Computed values

Q: What does PBEsol give for Zr2Ta2SiGe (space group Imma)?
A: The ΔEf is -0.72 eV atom⁻¹.

Task: estimate the HSE06 result for IrNi2MgB (space group P4/mmm).
Answer: electronic density of states near the Fermi level (within about 0.2 eV) 0.113 states/eV per atom, polycrystalline shear modulus in the Voigt-Reuss-Hill approximation 91.32 GPa, Young's modulus E in the Hill approximation 235.7 GPa, elastic modulus C11 336.2 GPa, elastic modulus C12 79.21 GPa and elastic modulus C13 95.39 GPa

Q: What does r2SCAN+rVV10 give for the iron nickel boride Fe₂NiB₂ (space group P2/m)?
A: The magnetization M is 1.00 μB/atom.

Task: estimate the r2SCAN result for Na₂MoOBr₅ (space group I4mm) (remark: not the ground state; doubtful: it relaxed to a cell whose proportions differ from the given one's by over 8%; without LO-TO splitting).
Answer: top zone-centre optical mode 988 1/cm

Q: What does PBEsol give for Al4CO4 (space group Cmc21) (+1% biaxial strain in the (001) plane)?
A: The lowest optical-branch frequency at the BZ center (negative for an imaginary mode) is 152.2 1/cm, the direction-averaged optical dielectric constant is 3.369 and the directionally averaged long-wavelength refractive index is 1.835.
Measurements on unstrained Al4CO4 (orthorhombic) find a refractive index of 1.985 (at 589 nm, least principal value).

Q: What does PBEsol give for B19 TiAu (space group Pmma) (biaxial ε∥ = +1.5%, (001) plane) (remark: doubtful: the average over energy may be far from the value at the Fermi level itself, and can even change the other way)?
A: The electronic density of states near the Fermi level (within about 0.2 eV) is 1.016 states/eV per atom.

Q: What does PBEsol give for LaSc₂In₃ intermetallic (space group P4/mmm)?
A: The electronic density of states near the Fermi level (within about 0.2 eV) is 0.639 states/eV per atom, the polycrystalline shear modulus in the Voigt-Reuss-Hill approximation is 27.26 GPa, the Young's modulus E in the Hill approximation is 71.75 GPa, the elastic modulus C11 is 72.59 GPa, the elastic modulus C12 is 60.46 GPa and the elastic modulus C13 is 57.77 GPa.

Task: estimate the WC result for Cd3Zn3S5Te (space group P3m1) (remark: doubtful: it includes the strain energy of another functional's geometry).
Answer: ΔEf -0.59 eV atom⁻¹

Q: What does SevenNet-0 (machine-learned potential) give for Au2HgGeTe4 (space group I-42m)?
A: The ΔEf is -0.16 eV atom⁻¹.

Task: estimate the SevenNet-0 (machine-learned potential) result for the cesium sodium zinc oxide CsNaZnO₂ (space group C2/c).
Answer: ΔEf -1.35 eV atom⁻¹

Task: estimate the PET-OMAD-S (machine-learned potential) result for RbGeP (space group R3m).
Answer: polycrystalline shear modulus in the Voigt-Reuss-Hill approximation 23.08 GPa, Young's modulus E in the Hill approximation 56.91 GPa, elastic modulus C11 70.17 GPa, elastic modulus C12 19.66 GPa, elastic modulus C13 16.63 GPa and elastic modulus C33 73.21 GPa

Task: estimate the SCAN result for Zr₂AgZn₆ intermetallic (space group P6/mmm).
Answer: electronic density of states near the Fermi level (within about 0.2 eV) 0.556 states/eV per atom

Task: estimate the BLYP result for SiGeN₂O (space group P2₁) (remark: doubtful: it includes the strain energy of another functional's geometry).
Answer: energy relative to the composition-weighted average of Si₂N₂O and Ge₂N₂O in their Cmc21 forms 5.046 meV per atom

Task: estimate the PET-OMAD-S (machine-learned potential) result for L12 NbRu₃ (+2% axial strain along [001] at fixed cross-section).
Answer: lowest optical-branch frequency at the BZ center (negative for an imaginary mode) 138.1 1/cm

Task: estimate the r2SCAN result for Ba2Pb2SbSe2Br (space group I4/mmm).
Answer: volumetric mass density 6.025 g/cm3, average nearest-neighbor distance 3.170 Å, unit-cell parameter a 6.643 Å, lattice parameter c 13.10 Å, avg. distance from Ba to its 6 NNs 3.306 Å and avg. distance from Pb to its 6 NNs 3.315 Å

Q: What does PBEsol give for ZrPd2In (space group Fm-3m)?
A: The lowest optical-branch frequency at the BZ center (negative for an imaginary mode) is 83.11 1/cm.